1. barium indate (Ba₂In₂O₅) in Pmm2, neutral missing indium atom (4-fold site), supercell size: 36 atoms: PBEsol+D3(BJ) max. atomic spin moment m_s 0.600 μ_B
2. Li2EuGeS4 in I-42m, (100) surface, 13.0 Å film: DFT-HSE06 max. atomic spin moment m_s 6.938 μ_B
3. CrAuF6 in R-3: DFT-r2SCAN max. atomic spin moment m_s 2.243 μ_B
4. MnPt₆Ni₅ intermetallic in P2/m, (0 0 1) face, t_film = 19.4 Å: HISS max. atomic spin moment m_s 4.302 μ_B
5. nickel chloride (NiCl₂) in P6₃mc, isolated sheet, layer count 1: DFT (LDA) max. atomic spin moment m_s 1.409 μ_B, harmonic mean of the directional hole effective masses 0.797 m_e
6. Fr₂HCl in R3̄m, neutral francium self-interstitial, supercell size: 28 atoms: RS-DDH max. atomic spin moment m_s 0.013 μ_B
7. M-gadolinium tantalate: r²SCAN+SOC max. atomic spin moment m_s 6.699 μ_B, highest atom-resolved orbital moment m_L in absolute value 0.007 μ_B
8. Al2VO5 in Cmcm, (001) surface, 4.8 Å film: DFT-r2SCAN max. atomic spin moment m_s 0.773 μ_B
9. GaAl₅P₅As in P3m1, neutral missing phosphorus atom (site 5 of 5), supercell size: 48 atoms: HLE16 max. atomic spin moment m_s 0.111 μ_B
10. calcium copper tin oxide (CaCu₃Sn₄O₁₂) in Im3̄: DFT (LDA) (remark: doubtful: the run may have ended in a false, metastable or unconverged electronic or spin state) max. atomic spin moment m_s 0.000 μ_B
11. cesium ruthenium oxide (Cs₄RuO₄) in I4/m, (1 0 0) face, t_film = 17.0 Å: WC (remark: not the ground state) max. atomic spin moment m_s 1.265 μ_B
12. KNaGdTaO₅ in P4/nmm, (1 0 0) face, t_film = 8.5 Å: DFT-HSE06 max. atomic spin moment m_s 6.952 μ_B
13. potassium titanium niobium oxide (K₂TiNbO₆) in P4mm: HSE03 max. atomic spin moment m_s 0.452 μ_B
14. CaMo2O4 in Imma: DFT-r2SCAN max. atomic spin moment m_s 1.677 μ_B
15. cobalt pyroborate (Co₂B₂O₅) in P1̄: DFT-r2SCAN (remark: doubtful: the cell isn't fully relaxed) max. atomic spin moment m_s 2.653 μ_B
16. indium manganese zirconium sulfide (In₂MnZr₂S₆) in C2/m, (0 1 0) face, t_film = 10.9 Å: r²SCAN+rVV10 (remark: not the ground state) max. atomic spin moment m_s 4.340 μ_B
17. barium nickel oxide (BaNi₄O₈) in R3̄m, tin-on-nickel substitution (site 1 of 2), 1 out of 8: DFT-HSE06 (remark: doubtful: the cells may be in different spin or electronic states, so their differences needn't come from the stated change) max. atomic spin moment m_s 0.894 μ_B
18. potassium tetrafluoronickelate(II) (K₂NiF₄) in I4/mmm: r²SCAN+rVV10 (remark: not the ground state) max. atomic spin moment m_s 1.726 μ_B; vs lab value: ordered moment = 2 μB (K2NiF4 type, for Ni)
19. rubidium magnesium chromium bromide (RbMgCrBr₆), (112̄0) slab, t ≈ 10 Å, outermost Br atoms replaced with I: WC max. atomic spin moment m_s 2.876 μ_B
20. palladium iron chloride (PdFeCl₄) in I4̄: PBEsol+SOC max. atomic spin moment m_s 3.487 μ_B, highest atom-resolved orbital moment m_L in absolute value 0.067 μ_B
21. strontium iridium oxide (Sr₃IrO₆) in P2₁/c: SOGGA (remark: not the ground state) max. atomic spin moment m_s 1.539 μ_B
22. Tl2RuCl2Br4 in C2/m, (110) surface, 17.0 Å film: DFT-HSE06 max. atomic spin moment m_s 1.521 μ_B
23. neodymium yttrium sulfide (NdY₃S₆) in P2₁/m, (1 0 0) face, t_film = 10.3 Å: MS0 max. atomic spin moment m_s 2.593 μ_B
24. RuNi8 in I4/mmm, (110) surface, 10.5 Å film: DFT-HSE06 max. atomic spin moment m_s 1.694 μ_B